Computed values

## YbTl3 [Pm-3m], (111) surface, 5.4 Å film
HSEsol results
remark: doubtful
mean density of states in a window of roughly ±0.2 eV centred on E_F: 0.392 states/eV per atom

## AlRh7 [Fm-3m, No. 225], V(Rh)^{0} (next to 2 Al and 10 Rh), 32-atom supercell, Al-rich conditions
HSE06 results
remark: doubtful: it includes the strain energy of another functional's geometry
defect formation enthalpy ΔH_f: 1.95 eV

## Ga2Mn2Se5 [P-3m1, No. 164], nanosheet, 1 monolayer
r²SCAN results
remark: not the ground state; doubtful: it includes the strain energy of another functional's geometry
heat of formation: -0.79 eV/atom

## CuAl2-type NiTa2, Ge(Ni), 25% Ge doping
PBEsol+DMFT results
maximum long-time d-shell magnetic moment in the paramagnetic phase: 0.062 Bohr magnetons
max. instantaneous d moment: 1.092 Bohr magnetons

## PtBa [P63/mmc, No. 194], (11-20) face, d_slab = 7.5 Å
SCAN+rVV10 results
work function φ: 2.63 eV

## GaZn2 [I4/mmm, No. 139], Ge(Ga), site fraction 1/9
HSE06 results
remark: doubtful: the cells may differ in a second way, such as a distortion that only some of them made, so their differences needn't come from the stated change
mean density of states in a window of roughly ±0.4 eV centred on E_F: 0.235 states/eV per atom

## Mg3Ag2Ga9 [C2/m], (100) surface, 12.0 Å film
r²SCAN results
mean nearest-neighbour distance: 2.660 Å
slab thickness d between the centres of the outermost atoms: 10.76 Å
closest atom–atom distance: 2.486 Å

## Zn6CaSr5 [Cmmm, No. 65], (100) face, d_slab = 8.0 Å
OFR2 results
theoretical E_gap: 0.00 eV

## CrLa2O6 [C2/c, No. 15], (001) face, d_slab = 16.0 Å
HISS+SOC results
remark: doubtful: it includes the strain energy of another functional's geometry
γ_surf: 0.70 J/m²

## Al2PtCo [P21, No. 4]
r²SCAN results
incompressibility: 176 GPa

## InZn2La2 [P4/mbm, No. 127], (100) face, d_slab = 7.2 Å
r2SCAN+SOC results
γ_surf: 0.96 J/m²

## BaGeAs [P-6m2, No. 187]
MACE-MPA-0 (machine-learned potential) results
incompressibility: 44 GPa